gallium antimonide (F-43m), (111) intrinsic stacking fault, under 2% compressive biaxial strain in the plane by LDA on r²SCAN geometries → change in electron potential energy across the fault in the direction of the cation face -0.028 eV
a single Co adatom on Ru(0001) with a quarter monolayer of C by transition-state theory on PBEsol with r²SCAN+rVV10's prefactor (remark: not checked against measurements; the added element's arrangement is assumed) → surface-diffusion hop rate per path, lowest-barrier direction, 25 °C 0.058 s⁻¹, surface-diffusion hop rate per path, lowest-barrier direction, 100 °C 35 s⁻¹, surface-diffusion hop rate per path, lowest-barrier direction, 250 °C 53000 s⁻¹, surface-diffusion hop rate per path, lowest-barrier direction, 400 °C 3.1e+06 s⁻¹
gas-phase reaction Hf(NEtMe)4 → Hf(NHMe)(NEtMe)3 + C2H4 by transition-state theory on ωB97M(2)//PBE0-D3(BJ) (remark: not checked against measurements) → log10(k∞/s⁻¹) at 200 °C -17.8, log10(k∞/s⁻¹) at 300 °C -12.4, log10(k∞/s⁻¹) at 400 °C -8.6
a-SiO$_2$ with an OH site density of 4.1 sites/nm², reaction Ru(tmm)(CO)3 → Ru(tmm)(CO)2* + CO (Ru(tmm)(CO)3 = tricarbonyl(trimethylenemethane)ruthenium) at a full inhibitor layer of benzotriazole (bound by benzotriazole + OH* → C6H4N3* + H2O; 2.1 per nm²), 1.45 nm² cell by rev-vdW-DF2//r²SCAN+rVV10 (remark: not checked against measurements; one patch of a glass that a learned potential made; the slab has a lower form) → reaction energy from the separated reactants to the adsorbed products 1.12 eV, net reaction energy with reactants and products at infinite separation 1.32 eV
TaH2(NH2)Cp2 adsorbed on N-terminated ε-TaN(10-11) by r²SCAN+rVV10//rev-vdW-DF2 (remark: the same calculation in rev-vdW-DF2 missed its lab check) → formation energy (reference phases: Ta(s), CH$_4$(g), NH$_3$(g), H$_2$(g)) 7.22 eV
amorphous Ga-Zn mixed oxide with a molar Ga-to-Zn ratio of 1:2, Zn atom (bonded to 4 O; 3.97 Å from the defect) (the higher in shift of 2 such) at an O vacancy holding one H (charge -1; as H on metal; the missing O was bonded to 2 Ga and 1 Zn; nearest metals Ga at 1.6 Å, Ga at 1.7 Å, Zn at 2.1 Å, Zn at 2.6 Å and Zn at 3.5 Å) by DFT (r2SCAN) (remark: not checked against measurements; a learned potential made the glass; metals trap two of the electrons, and in HSE06 such forms are almost never as stable as charge +1; without the cell's charged background, about 0.2 eV higher per unit of positive charge; with the core hole its sign may differ) → initial-state chemical shift of the Zn 1s binding energy from its mean in the defect-free film -0.11 eV, initial-state ΔBE(Zn 1s) vs. the same atom without the defect 0.03 eV
HCOOH adsorbed on the bare (110) facet of Mo, coverage 0.89 per nm², intact by rev-vdW-DF2 (remark: the same calculation in r2SCAN+rVV10 missed its lab check) → adsorption energy, negative when adsorption is favourable -1.69 eV
SiBr$_3$/MoSi$_2$(10-11) (hexagonal phase, Si termination) by rev-vdW-DF2 (remark: this method missed its lab check; the surface itself rearranges) → formation energy referenced to gas-phase HBr, SiH$_4$ and H$_2$ -3.18 eV
EtNH2 adsorbed on Ir(111), with a quarter layer of O in fcc hollows (2×2), coverage 0.98 per nm², intact by r²SCAN+rVV10 → closest bonding distance of adsorbate N to surface Ir 2.14 Å, minimum H-bond length, adsorbate N-H···O (H···acceptor distance) 2.28 Å, maximum change in C–N bond length upon adsorption 0.019 Å, maximum change in C–H bond length upon adsorption -0.011 Å
hexagonal La2O3 (P-3m1), Zn on La's site, net spin 3 μB at charge +2 and 2 μB at charge +1 by hybrid DFT (HSE06) (remark: the same atoms are lower as another defect; the spin is unsure; the host also self-traps holes; from an extrapolated curve; such barriers missed their lab check, and real ones can be far lower) → classical hole capture barrier at charge +1 from the configuration coordinate diagram 0.05 eV, Marcus activation energy for hole capture by the defect in charge state +1 0.06 eV
freestanding HfO$_2$ membrane with (001) faces and 6 cation layers, derived from the monoclinic P21/c polymorph, 2×1 cell, bare, doped with 2 N for O and 1 O vacancy per 53 Å² cell, dopants in the middle layers by one-shot HSE06 on r²SCAN+rVV10 orbitals and geometries (remark: not checked against measurements; the k-mesh can miss a band edge) → depth of the valence band maximum below the higher of the two surface vacuum levels 7.82 eV, ionization energy (IE) on the side with the lower vacuum energy 7.67 eV, electron affinity (EA) at the higher-vacuum-level face 3.36 eV, depth of the conduction band minimum below the lower of the two surface vacuum levels 3.21 eV, theoretical bandgap energy (counting any surface states) 4.46 eV
Si adatom on a Mn$_5$Si$_3$-type Ti$_5$Si$_3$(10-10) surface terminated by both Si and Ti atoms, ideal cut, lowest-energy termination by DFT-PBEsol (remark: the same calculation in r2SCAN missed its lab check on pure metals' adatoms; a lower form of the defect may exist) → diffusion barrier E$_m$ along [001] 0.22 eV, Q$_∥$ (E$_f$ + E$_m$) for diffusion parallel to [001], stoichiometric crystal at 300 °C 2.24 eV
BF3 adsorbed on a free monolayer of MoS2, with one top S in 16 missing, coverage 0.72 per nm², intact by r²SCAN+rVV10 → adsorption-induced deformation energy of the surface 0.00 eV, adsorbate contribution to the deformation energy 0.00 eV, interaction energy between the distorted adsorbate and distorted surface -0.26 eV, non-local van der Waals contribution to the adsorption energy -0.16 eV, ΔE$_{ZPE}$ on adsorption 0.01 eV, highest-frequency harmonic mode of the adsorbate 1448 cm^-1
tetragonal zirconium oxide, N-for-O substitution by hybrid DFT (HSE06) (remark: the host's gap may be too narrow; not checked against measurements) → E(+/2+) - E$_{VBM}$ 2.30 eV, E$_{CBM}$ - E(+/2+) 3.44 eV, E(−/+) - E$_{VBM}$ 2.47 eV, E$_{CBM}$ - E(−/+) 3.27 eV
adsorbate-free β-Ga$_2$O$_3$(010), reaction Ga* + CH3SH(g) → Ga(SCH3)* + H* (on O) at a top Ga atom (originally bonded to 3 O), 1.37 nm² cell by RPBE//r²SCAN+rVV10 (remark: not checked against measurements; the surface is metastable, as it has a lower form) → reaction energy for uptake of the ligand -2.26 eV
indium(III) nitride (P6$_3$mc), As substituting for In at an IDB*-type inversion domain boundary on (10-10), charge 0 by PBEsol on r²SCAN geometries (remark: not checked against measurements) → ΔE$_{seg}$ (site adjacent to the fault plane, nearest position, negative = segregation favored) 0.020 eV, E$_{seg}$ at the most stable site near the fault, negative for binding -0.205 eV